First-principles data

According to r2SCAN+rVV10, a shorted capacitor of polar (Pca21) HfO2 (111) between Ru(0001) electrodes (6 cation planes thick, hcp Ru strained to fit the film, abrupt single-domain model, polarization counted from cubic fluorite, polarized from bottom to top, with one O vacancy just above cation plane 4 from the bottom (by its place in the cubic fluorite), on a site that is threefold in the bulk, one per 45 Å², neutral cell, planes counted from the interface that the polarization points away from) (remark: not checked against measurements; the defect may be spread over several sites) has an out-of-plane polar cation-anion offset in cation plane 1 of 0.01 Å, an out-of-plane polar cation-anion offset in cation plane 2 of 0.03 Å, an out-of-plane polar cation-anion offset in cation plane 3 of -0.01 Å, an out-of-plane polar cation-anion offset in cation plane 4 of 0.13 Å, an out-of-plane polar cation-anion offset in cation plane 5 of 0.26 Å and an out-of-plane polar cation-anion offset in cation plane 6 of 0.34 Å. At the r2SCAN+rVV10 level, a shorted capacitor of polar (Pca21) Hf0.5Zr0.5O2 (111) between Ir(111) electrodes (6 cation planes thick, ordered alloy, fcc Ir strained to fit the film, abrupt single-domain model, polarization counted from cubic fluorite, polarized from bottom to top, with one O vacancy just above cation plane 4 from the bottom (by its place in the cubic fluorite), on a site that is fourfold in the bulk, one per 45 Å², neutral cell, planes counted from the interface that the polarization points away from) (remark: not checked against measurements) shows an out-of-plane polar cation-anion offset in cation plane 1 of 0.10 Å, an out-of-plane polar cation-anion offset in cation plane 2 of 0.16 Å, an out-of-plane polar cation-anion offset in cation plane 3 of 0.15 Å, an out-of-plane polar cation-anion offset in cation plane 4 of 0.16 Å, an out-of-plane polar cation-anion offset in cation plane 5 of 0.22 Å and an out-of-plane polar cation-anion offset in cation plane 6 of 0.29 Å. At the r2SCAN+rVV10 level, a shorted capacitor of tetragonal (P4mm) BaTiO3 (001) between V(001) electrodes (17 cation planes thick, ending in BaO, bcc V strained to fit the film, started as one domain, polarity named as it started, planes counted from the interface that the polarization points away from) (remark: not checked against measurements; the electrode is strained by up to 5.9%; the film split into two opposed domains, so its polarization and field are only means) shows an out-of-plane polar cation-anion offset in cation plane 1 of 0.51 Å, an out-of-plane polar cation-anion offset in cation plane 2 of 0.22 Å, an out-of-plane polar cation-anion offset in cation plane 3 of 0.18 Å, an out-of-plane polar cation-anion offset in cation plane 4 of 0.17 Å, an out-of-plane polar cation-anion offset in cation plane 5 of 0.13 Å and an out-of-plane polar cation-anion offset in cation plane 6 of 0.13 Å. At the r2SCAN+rVV10 level, a wurtzite Al0.67Sc0.33N(0001) capacitor with short-circuited Pt(111) electrodes (8 cation planes thick, ordered alloy with zigzag chains of the rarer cation, fcc Pt strained to fit the film, abrupt single-domain model, polarized from bottom to top, with one N moved from the film's outermost layer into the electrode at the bottom interface, one per 55 Å², neutral cell, planes counted from the interface that the polarization points away from) (remark: not checked against measurements; an electrode reconstructed) shows an out-of-plane polar cation-anion offset in cation plane 1 of 0.36 Å, an out-of-plane polar cation-anion offset in cation plane 2 of 0.51 Å, an out-of-plane polar cation-anion offset in cation plane 3 of 0.52 Å, an out-of-plane polar cation-anion offset in cation plane 4 of 0.51 Å, an out-of-plane polar cation-anion offset in cation plane 5 of 0.51 Å and an out-of-plane polar cation-anion offset in cation plane 6 of 0.51 Å. At the r2SCAN+rVV10 level, a wurtzite-phase AlN (0001) layer between two grounded Ti-terminated TiN (111) contacts (8 cation planes thick, rock-salt TiN strained to fit the film, abrupt single-domain model, with 1 N added for each outermost cation at its top interface, polarized away from the top interface, planes counted from the interface that the polarization points away from) (remark: not checked against measurements; an electrode reconstructed) shows an out-of-plane polar cation-anion offset in cation plane 1 of 0.56 Å, an out-of-plane polar cation-anion offset in cation plane 2 of 0.56 Å, an out-of-plane polar cation-anion offset in cation plane 3 of 0.57 Å, an out-of-plane polar cation-anion offset in cation plane 4 of 0.57 Å, an out-of-plane polar cation-anion offset in cation plane 5 of 0.57 Å and an out-of-plane polar cation-anion offset in cation plane 6 of 0.57 Å. At the r2SCAN+rVV10 level, a shorted FeCAP made of (111)-oriented Pca21 Hf0.5Zr0.5O2 and Ru(0001) electrodes (6 cation planes thick, ordered alloy, hcp Ru strained to fit the film, abrupt single-domain model, polarization counted from cubic fluorite, with Ge in place of all the outermost cations at its top interface, polarized toward the top interface, planes counted from the interface that the polarization points away from) (remark: not checked against measurements; the film became distorted at an interface) shows an out-of-plane polar cation-anion offset in cation plane 1 of 0.17 Å, an out-of-plane polar cation-anion offset in cation plane 2 of 0.19 Å, an out-of-plane polar cation-anion offset in cation plane 3 of 0.19 Å, an out-of-plane polar cation-anion offset in cation plane 4 of 0.19 Å, an out-of-plane polar cation-anion offset in cation plane 5 of 0.19 Å and an out-of-plane polar cation-anion offset in cation plane 6 of 0.12 Å. At the r2SCAN+rVV10 level, a short-circuited capacitor of tetragonal P4mm PbTiO3(001) with Ni-terminated NiAl(001) electrodes (16 cation planes thick, ending in TiO2 below and PbO above, CsCl-type NiAl strained to fit the film, abrupt single-domain model, polarized away from the top interface, planes counted from the interface that the polarization points away from) (remark: not checked against measurements) shows an out-of-plane polar cation-anion offset in cation plane 1 of 0.37 Å, an out-of-plane polar cation-anion offset in cation plane 2 of 0.16 Å, an out-of-plane polar cation-anion offset in cation plane 3 of 0.30 Å, an out-of-plane polar cation-anion offset in cation plane 4 of 0.21 Å, an out-of-plane polar cation-anion offset in cation plane 5 of 0.28 Å and an out-of-plane polar cation-anion offset in cation plane 6 of 0.22 Å. According to r2SCAN+rVV10, a wurtzite Al0.86Sc0.14N(0001) capacitor with short-circuited Al(111) electrodes (8 cation monolayers, alloy ordered with zigzag chains of the minor cation, misfit taken up by straining the fcc Al, atomically abrupt interfaces, no domain walls, numbering starts at the interface with negative polarization charge) (remark: not checked against measurements; an electrode reconstructed) has an out-of-plane polar cation-anion offset in cation plane 1 of 0.54 Å, an out-of-plane polar cation-anion offset in cation plane 2 of 0.56 Å, an out-of-plane polar cation-anion offset in cation plane 3 of 0.57 Å, an out-of-plane polar cation-anion offset in cation plane 4 of 0.56 Å, an out-of-plane polar cation-anion offset in cation plane 5 of 0.56 Å and an out-of-plane polar cation-anion offset in cation plane 6 of 0.56 Å. At the r2SCAN+rVV10 level, a shorted MIM structure of (001)-oriented P4mm BaTiO3 with (110)-oriented, oxygen-terminated IrO2 plates (11 cation planes thick, ending in BaO, rutile IrO2 strained to fit the film, single domain, polarity named as it started, planes counted from the interface that the polarization points away from) (remark: not checked against measurements; the film didn't stay uniform, so its phase and any polarization are only the starting ones; an interface reacted) shows an out-of-plane polar cation-anion offset in cation plane 1 of 0.53 Å, an out-of-plane polar cation-anion offset in cation plane 2 of 0.18 Å, an out-of-plane polar cation-anion offset in cation plane 3 of 0.05 Å, an out-of-plane polar cation-anion offset in cation plane 4 of 0.10 Å, an out-of-plane polar cation-anion offset in cation plane 5 of 0.08 Å and an out-of-plane polar cation-anion offset in cation plane 6 of 0.10 Å. According to r2SCAN+rVV10, a shorted capacitor of tetragonal (P4mm) PbZr0.5Ti0.5O3 (001) between TiC(001) electrodes (16 cation planes thick, ending in (Zr,Ti)O2 below and PbO above, ordered alloy, rock-salt TiC strained to fit the film, abrupt single-domain model, polarized toward the top interface, planes counted from the interface that the polarization points away from) (remark: not checked against measurements; the electrode is strained by up to 7.7%) has an out-of-plane polar cation-anion offset in cation plane 1 of 0.37 Å, an out-of-plane polar cation-anion offset in cation plane 2 of 0.41 Å, an out-of-plane polar cation-anion offset in cation plane 3 of 0.33 Å, an out-of-plane polar cation-anion offset in cation plane 4 of 0.42 Å, an out-of-plane polar cation-anion offset in cation plane 5 of 0.32 Å and an out-of-plane polar cation-anion offset in cation plane 6 of 0.42 Å. According to r2SCAN+rVV10, an MFM capacitor at 0 V (ferroelectric: Pca21 Hf0.5Zr0.5O2 (111), both electrodes: Rh (111)) (6 cation planes thick, ordered alloy, fcc Rh strained to fit the film, abrupt single-domain model, polarization counted from cubic fluorite, polarized from bottom to top, with one O vacancy just above cation plane 4 from the bottom (by its place in the cubic fluorite), on a site that is threefold in the bulk, one per 45 Å², neutral cell, planes counted from the interface that the polarization points away from) (remark: not checked against measurements; the defect may be spread over several sites) has an out-of-plane polar cation-anion offset in cation plane 1 of -0.11 Å, an out-of-plane polar cation-anion offset in cation plane 2 of -0.08 Å, an out-of-plane polar cation-anion offset in cation plane 3 of -0.05 Å, an out-of-plane polar cation-anion offset in cation plane 4 of 0.09 Å, an out-of-plane polar cation-anion offset in cation plane 5 of 0.21 Å and an out-of-plane polar cation-anion offset in cation plane 6 of 0.30 Å.